Computed values

TlBi (F-43m), (110) surface, 9.7 Å film; rVV10; vacuum work function: 4.33 eV
Au1 Cu1 Sn2(11-20) surface (P-3m1), 4.2-Å-thick slab; PBEsol; surface energy per unit area: 0.83 J/m^2
Al1 Ga1 In2 O6 (R3), neutral Al-on-Ga antisite, 40-atom supercell; HSE06@PBE; theoretical widest band gap in the vicinity of the Fermi level: 3.499 eV; theoretical HOMO-LUMO energy gap ΔEHL: 3.499 eV
NiSnBr6 (R3), sheet, 2 layers; rev-vdW-DF2; ionisation energy: 6.53 eV
Bi1 Sb1 Se1 Te2 (C2/m); PBE+D3(BJ); volume per atom: 30.8 Å³/atom
fcc silver; PBEsol; density of states N(E) averaged over approximately EF ± 0.4 eV: 0.292 states/eV per atom; directionally averaged bare plasma frequency: 9.188 eV; bulk resistivity × MFP, directional mean: 8.374 10⁻¹⁶ Ω m²; vs experimental value: plasma energy 9.2 eV (Drude plasma energy)
In3 P2 Sb1(010) surface (Imm2), 6.4-Å-thick slab; PBE (remark: doubtful: it includes the strain energy of another functional's geometry); surface energy per unit area: 0.59 J/m^2
BiSbOS2, sheet; PBEsol+D3(BJ) (remark: doubtful: it includes the strain energy of another functional's geometry); mixing energy relative to isostructural Sb2OS2 and Bi2OS2 sheets: 2.445 meV per atom
gold(I) bromide (P42/ncm), Cd on the Au site, biaxial ε∥ = +1.2% on (001), 25% Cd; PBE+D3; theoretical widest band gap in the vicinity of the Fermi level: 0.230 eV; theoretical HOMO-LUMO energy gap ΔEHL: 0.000 eV
Be2YN2Br (P-6m2); PBE; density of states N(E) averaged over approximately EF ± 0.2 eV: 0.343 states/eV per atom
Re1 S4 W1, ultrathin sheet; PBEsol; density of states N(E) averaged over approximately EF ± 0.4 eV: 0.392 states/eV per atom; highest Γ-point phonon frequency of the simulation cell: 395.8 cm⁻¹
Cl1 I3 K4 (Pm-3m), neutral Cl-site vacancy, 32-atom supercell; RPBE (remark: doubtful: the moment doesn't fit the electron count, so bands are partly filled on this k-mesh); M_tot per cell: 0.749 μB; largest on-site spin moment: 0.077 μB